In the lab, GaN (hexagonal, P63mc) shows a refractive index of 2.4.
Task: estimate the HSE06+BSE result for rock-salt GaN.
Answer: refractive index at 589 nm with excitons 2.827

Q: What does HSE06+BSE give for BeMgZn2S4 (space group P-42m)?
A: The refractive index at 589 nm with excitons is 2.458.

Q: What does HSE06+BSE give for BaSrAl2Ga2O8 (space group P-3) (+1% biaxial strain in the (0001) plane)?
A: The refractive index at 589 nm with excitons is 1.857.

Q: What does HSE06+BSE give for rhombohedral Sb<sub>2</sub>ScAlO<sub>6</sub> (space group R3m, rhombohedral) (+2.25% [1-100]/[0001] shear strain)?
A: The refractive index at 589 nm with excitons is 2.344.

Q: What does HSE06+BSE give for monoclinic ScIn<sub>2</sub>AlO<sub>6</sub> (space group C2/m, monoclinic)?
A: The refractive index at 589 nm with excitons is 2.190.

Task: estimate the HSE06+BSE result for cubic ZnY<sub>2</sub>O<sub>4</sub> (space group Fd-3m, cubic).
Answer: refractive index at 589 nm with excitons 2.087

Q: What does HSE06+BSE give for SrPbCl4 (space group P4/mmm) (on the lattice of BaPbCl4)?
A: The refractive index at 589 nm with excitons is 2.140.

Task: estimate the HSE06+BSE result for monoclinic Na<sub>2</sub>TlInBr<sub>4</sub> (space group P2/m, monoclinic) (-3% axial strain in the [100] direction).
Answer: refractive index at 589 nm with excitons 2.317

Q: What does HSE06+BSE give for B3 BeSe ((001)-plane biaxial strain: +0.5%)?
A: The refractive index at 589 nm with excitons is 2.636.

Q: What does HSE06+BSE give for rhombohedral CaSnO<sub>3</sub> (space group R-3, rhombohedral)?
A: The refractive index at 589 nm with excitons is 2.010.

Q: What does G0W0+BSE give for tetragonal MgB<sub>2</sub>GeN<sub>4</sub> (space group I-42m, tetragonal)?
A: The refractive index at 589 nm with excitons is 2.277.

Q: What does G0W0+BSE give for MgZnGeSe4 (space group I-4)?
A: The refractive index at 589 nm with excitons is 2.732.